DFT results

Within HSE06@PBE, Sn₂MgO₃ (#36) is found to have a calculated energy band gap of 2.75 eV.